Simulation summary

| Compound | Case | Functional | Result |
|---|---|---|---|
| second intermediate in the aqueous cleavage of the Sn-O bond of Sn(OH)3-OGa(OH)2(H2O) (a cluster model of an oxide of In, Ga, Zn or Sn, such as IGZO or ITO) by HF with H3O⁺ | 3 further explicit waters, etchant at 1 mol/L, its parts already together, a path on which the metal first binds the new group; at this point: with the bond whole and a new group other than water on the metal | ωB97M-V/SMD//B3LYP-D4 | Sn-O Wiberg bond order (bond to the leaving group) 0.15; intrinsic atomic orbital charge on the central Sn 2.02 e; intrinsic atomic orbital charge on the leaving O -0.70 e; Sn-F Wiberg bond order (new bond) 0.50 |
| the second intermediate in the aqueous cleavage of the Sn-O bond of Sn(OH)3-OGa(OH)2(H2O) (a cluster model of an oxide of In, Ga, Zn or Sn, such as IGZO or ITO) by H2O2 (keeping its O-O bond) | 3 further explicit waters, etchant at 1 mol/L, a path on which the metal first binds the new group; at this point: with the bond whole and a new group other than water on the metal | ωB97M-V/SMD//B3LYP-D4 | Sn-O Wiberg bond order (bond to the leaving group) 0.41; intrinsic atomic orbital charge on the central Sn 1.96 e; intrinsic atomic orbital charge on the leaving O -0.84 e |
| third transition state in the aqueous cleavage of the Sn-O bond of Sn(OH)3-OSn(OH)3 (a cluster model of SnO2) by F⁻ | 1 further explicit water, etchant at 1 mol/L, a path on which the metal first binds the new group; at this point: Sn-O breaks | ωB97M-V/SMD//B3LYP-D4 | Sn-O Wiberg bond order (bond to the leaving group) 0.03; intrinsic atomic orbital charge on the central Sn 2.04 e; intrinsic atomic orbital charge on the leaving O -0.92 e |
| first intermediate in the aqueous cleavage of the Sn-O bond of Sn(OH)3-OSn(OH)3 (a cluster model of SnO2) by oxalic acid | 3 further explicit waters, etchant at 1 mol/L, a path on which the metal first binds the new group; at this point: with the bond whole and a new group other than water on the metal | ωB97M-V/SMD//B3LYP-D4 | Sn-O Wiberg bond order (bond to the leaving group) 0.56; intrinsic atomic orbital charge on the central Sn 1.97 e; intrinsic atomic orbital charge on the leaving O -0.98 e |
| third transition state in the aqueous cleavage of the Sn-O bond of Sn(OH)3-OSn(OH)3 (a cluster model of SnO2) by HF2⁻ with NH4⁺ | 3 further explicit waters, etchant at 1 mol/L, its parts already together, a path on which the metal first binds the new group; at this point: Sn-O breaks | ωB97M-V/SMD//B3LYP-D4 | Sn-O Wiberg bond order (bond to the leaving group) 0.05; intrinsic atomic orbital charge on the central Sn 2.03 e; intrinsic atomic orbital charge on the leaving O -0.89 e |
| the second transition state in the aqueous cleavage of the Sn-O bond of Sn(OH)3-OIn(OH)2(H2O) (a cluster model of an oxide of In, Ga, Zn or Sn, such as IGZO or ITO) by H3PO4 | 3 further explicit waters, etchant at 1 mol/L, a path on which the metal first binds the new group; at this point: Sn-O forms | ωB97M-V/SMD//B3LYP-D4 | Sn-O Wiberg bond order (bond to the leaving group) 0.43; intrinsic atomic orbital charge on the central Sn 1.97 e; intrinsic atomic orbital charge on the leaving O -0.87 e; Sn-O Wiberg bond order (forming bond) 0.07 |
| the second transition state in the aqueous cleavage of the Sn-O bond of Sn(OH)3-OSn(OH)3 (a cluster model of SnO2) by NH3 | 3 further explicit waters, etchant at 1 mol/L, a path on which the metal first binds the new group; at this point: Sn-O breaks | ωB97M-V/SMD//B3LYP-D4 | Sn-O Wiberg bond order (bond to the leaving group) 0.04; intrinsic atomic orbital charge on the central Sn 1.96 e; intrinsic atomic orbital charge on the leaving O -0.91 e |
| second transition state in the aqueous cleavage of the Sn-O bond of Sn(OH)3-OSn(OH)2CH3 (a cluster model of a tin-oxo resist) by HF2⁻ | 3 further explicit waters, etchant at 1 mol/L, a path on which the metal first binds the new group; at this point: Sn-O breaks | ωB97M-V/SMD//B3LYP-D4 | Sn-O Wiberg bond order (bond to the leaving group) 0.07; intrinsic atomic orbital charge on the central Sn 1.96 e; intrinsic atomic orbital charge on the leaving O -0.81 e |